CsCl-type YZn ((001) biaxial strain, ε = -1%) was studied in DFT (PBEsol), where its density of states within about 0.2 eV of the Fermi energy equals 1.137 states/eV per atom, its Fermi-surface average of v_F equals 2.870 10⁵ m/s, its intraband plasma frequency ω_p (isotropic average) equals 4.095 eV, its bare in-plane plasma frequency ω_p,ab equals 3.944 eV, its intraband plasma frequency ω_p (E ∥ c) equals 4.383 eV and its orientationally averaged ρλ figure of merit equals 10.69 10⁻¹⁶ Ω m².

hexagonal diamond Si (+2.4% [11-20] uniaxial strain) was studied in modified Tersoff (force field), where its total energy per atom referenced to zero strain equals 5.918 meV atom⁻¹ and its uniaxial stress (tension positive) equals 3.939 GPa.

Within PBE+D3(BJ), GeSiC2 (space group P-6m2) is found to have a theoretical E_g of 1.33 eV.

GaInN2 (space group P3m1) was studied in DFT (PBEsol), where its lowest zone-center optical phonon frequency (negative if imaginary) equals 105.0 cm-1, its average lattice thermal conductivity at 300 K equals 82.61 W/mK, its lattice thermal conductivity perpendicular to the c axis at 300 K equals 89.79 W/mK and its mean phonon thermal conductivity κ_ph at 300 K, excluding phonon-isotope scattering equals 86.74 W/mK.

Within DFT (PBE), cubic MoSiV (space group No. 216) is found to have a magnetic moment per atom of 0.37 μB/atom.

Experiment gives unstrained O2Sn (rutile, P42/mnm) a highest zone-centre phonon of 777 cm⁻¹ (single crystal, B2g mode). Within AM05, rutile O2Sn (space group No. 136) (+0.5% [001] uniaxial strain) (remark: without LO-TO splitting) is found to have a maximum zone-center phonon frequency (no LO-TO splitting) of 717 cm-1.

Within rev-vdW-DF2, AlBN2 (space group Cm) (+1% biaxial strain in the (001) plane) is found to have a unit-cell edge length a of 5.731 Å, a lattice parameter b of 2.750 Å, a cell length c of 4.839 Å, a density ρ of 2.953 g/cc, a mean nearest-neighbor separation of 1.597 Å and a min. Al–1NN distance of 1.859 Å.

Within r2SCAN meta-GGA, AlBNAs (space group R3m) (+2.4% biaxial strain in the (10-10) plane, other dimensions held) is found to have a theoretical E_g of 0.50 eV.

D03 AlCu3 was studied in AM05, where its density of states within about 0.2 eV of the Fermi energy equals 0.264 states/eV per atom and its Fermi-surface average of v_F equals 11.87 10⁵ m/s.

cubic antiperovskite Ca3NSb ((111) biaxial strain, ε = -2%) was studied in PBE0@PBE, where its theoretical min. direct gap equals 1.887 eV.

Within MS2, hexagonal AgAl3 (space group No. 194) (in the IrAl3 lattice) is found to have a theoretical E_g of 0.00 eV.

D022 Al3Ti was studied in DFT-LDA, where its cell volume per atom equals 15.2 Å³/atom.